Computed values

V3MnGa [C2/m] was studied in r2SCAN meta-GGA, where its mean Bader charge (V) equals 0.41 e, its mean Bader charge (Mn) equals -0.43 e and its mean Bader charge (Ga) equals -0.79 e.
Within r2SCAN meta-GGA, GeNi3Y3 [C2/m, #12] is found to have an interband ε2 (3 eV) of 10 and an interband ε2 (5 eV) of 6.5.
BaGdI4 [C2/c] was studied in r2SCAN+rVV10, where its sizes of spin moments (with spin-orbit coupling, Gd) equals 7.16 μB.
Cu3MnPt4 [I4/mmm, #139] was studied in r2SCAN meta-GGA (remark: metallic, and in good metals electrons carry most of the heat), where its bulk over shear modulus equals 2.76, its longitudinal sound speed equals 4.42 km/s, its transverse sound speed equals 2.19 km/s, its mean sound speed equals 2.45 km/s, its Debye temperature equals 305 K and its minimum lattice thermal conductivity equals 0.85 W/(m K).
Within HSE06 hybrid DFT, F8Hg2Na3 [C2/m, #12] is found to have a sizes of the largest moments within atomic spheres (Hg) of 0.16 μB and a sizes of the largest moments within atomic spheres (F) of 0.10 μB.
MgNi4Sr [F-43m, #216] was studied in r2SCAN meta-GGA, where its magnetisation equals 0.19 T and its spin polarisation at Fermi level equals -61 %.
HfKMnS3 [Cmcm, #63] was studied in r2SCAN meta-GGA, where its theoretical band gap with spin-orbit coupling equals 0.00 eV.
V3Fe [Fm-3m] was studied in r2SCAN meta-GGA, where its magnetisation equals 0.16 T and its spin polarisation at Fermi level equals -58 %.